formula & symmetry & method & CIE 1976 lightness & a* value & b* & colour coordinate C* (CIELAB) \\
\hline
tetragonal Ba$_2$Zn$_4$Ga$_3$Sn & P$\bar{4}$m2, tetragonal & DFT (r2SCAN) & 78 & 0.00 & -2 & 2 \\
monoclinic Y$_3$Ni$_2$Sn$_4$ & C2/m, monoclinic & DFT (r2SCAN) & 70 & 1 & -1 & 1 \\
rhombohedral CaPd$_4$Ga$_2$Al & R$\bar{3}$m, rhombohedral & DFT (r2SCAN) & 84 & -1 & 17 & 17 \\
tetragonal Ti$_3$Mo$_2$Pt & P4/mmm, tetragonal & DFT (r2SCAN) & 81 & 1 & 8 & 8 \\
monoclinic La$_2$AgC$_2$ & C2/c, monoclinic & DFT (r2SCAN) & 74 & -2 & 18 & 18 \\
Sc3AlN2 & P63/mmc & DFT (r2SCAN) & 72 & 5 & 12 & 13 \\
tetragonal YAu$_2$ZnGa & I$\bar{4}$m2, tetragonal & DFT (r2SCAN) & 80 & 6 & 6 & 9 \\
trigonal NiCu$_3$Al$_6$ & P3m1, trigonal & DFT (r2SCAN) & 79 & 0.00 & -3 & 3 \\
Cu2Au2Sn & P4/mbm & DFT (r2SCAN) & 88 & 0.00 & 7 & 7 \\
hexagonal La$_2$Ni & P$\bar{6}$2m, hexagonal & DFT (r2SCAN) & 81 & -2 & 3 & 4 \\
monoclinic Sc$_6$AsP$_3$S$_2$ & C2/m, monoclinic & DFT (r2SCAN) & 63 & 0.00 & -5 & 5 \\
tetragonal Ti$_2$TaZn & P4/mmm, tetragonal & DFT (r2SCAN) & 79 & -4 & 2 & 4 \\
cubic NiPS & P2$_1$3, cubic & DFT (r2SCAN) & 71 & -1 & -5 & 5 \\
rhombohedral Bi$_2$Sn$_3$Te$_6$ & R3m, rhombohedral & r2SCAN+rVV10 & 83 & -1 & -5 & 5 \\
orthorhombic MgZn$_6$Ga$_2$ & Immm, orthorhombic & DFT (r2SCAN) & 94 & 0.00 & 1 & 1 \\
cubic LaYAgZn & F$\bar{4}$3m, cubic & DFT (r2SCAN) & 74 & 7 & -4 & 8 \\